{"compound": "a-Si₃N₄ surface bearing 4.3 NH₂ groups and 4.3 NH groups per nm²", "system": "reaction N-[C6H12BO2]* + Ru(EtCp)2 → N-Ru(EtCp)* + [C6H12BO2]EtCp (Ru(EtCp)2 = bis(ethylcyclopentadienyl)ruthenium) at a full inhibitor layer of pinacolborane (bound by HBpin + H* → BC6H12O2* + H2; 1.7 per nm²), 1.16 nm² cell, gas at 10 Pa", "method": "transition-state theory on HSE06-D3(BJ)//r2SCAN+rVV10", "remark": "not checked against measurements; from a constrained structure, not a true saddle; its edge-sharing tetrahedra may be unusually reactive; one patch of a glass that a learned potential made; the final products' energy is unknown; the slab has a lower form; with estimated vibrations", "log10 of the net rate per site in s⁻¹, ignoring competing reactions (150 °C)": -69.3, "log10 of the net rate per site in s⁻¹, ignoring competing reactions (250 °C)": -56.4, "log10 of the net rate per site in s⁻¹, ignoring competing reactions (350 °C)": -47.5}